## In2TeSe (Fmmm)
evGW0@r2SCAN results
calculated band gap: 0.62 eV

## tin(IV) sulfide (R-3m), +0.5% biaxial strain in the (10-10) plane
HSE06+D3(BJ) results
calculated band gap: 2.25 eV
expt.: SnS2 (P-3m1): band gap = 2.2 eV (n-type)

## Ti4TaC5 (I4/m), at 5 GPa
DFT-HSE06 results
calculated band gap: 0.00 eV

## Hg2Be2SeTe3 (P3m1)
LAK results
remark: doubtful: the gap is so narrow that the bands may be crossed or inverted
calculated band gap: 0.06 eV

## osmium tetrachloride (Cmmm), +2% biaxial strain in the (001) plane
PBE0 results
calculated band gap: 2.83 eV

## Ba2Sb2O7 (C2/m), on the lattice of Ba2As2O7
DFT-HSE06 results
calculated band gap: 4.24 eV

## Tl2PbBr4 (C2/m)
DFT-PBEsol results
calculated band gap: 1.78 eV

## La2NSeF (C2/m)
DFT-HSE06 results
calculated band gap: 3.05 eV